At the HSE06 level, tetragonal Ge9 Si1 [I4̄, no. 82] shows a CBM effective mass of 0.13 m_0.
According to r²SCAN, Tl2PtBr2Cl4 [I4/mmm] has a CBM effective mass of 0.57 m_0.
According to HSE06+D3(BJ), trigonal Ge2 S7 Se3 Sn3 [P3m1, no. 156] has a CBM effective mass of 0.55 m_0.
At the OFR2 level, tetragonal Cs1 Na2 Rb1 Se2 [P4mm, no. 99] shows a CBM effective mass of 0.26 m_0.
According to mBEEF, monoclinic Ba1 Ca4 P4 Sr1 [C2/m, no. 12] (remark: doubtful) has a CBM effective mass of 0.71 m_0.
According to EV93, KZn2AlO4 [I-42m] has a CBM effective mass of 0.32 m_0.
At the r²SCAN level, monoclinic As2 O8 Sr1 Zr1 [C2/m, no. 12] (remark: doubtful) shows a CBM effective mass of 0.99 m_0.
At the r²SCAN level, trigonal barium metaphosphate (BaP₂O₆) [P3̄1m, no. 162] shows a CBM effective mass of 0.63 m_0.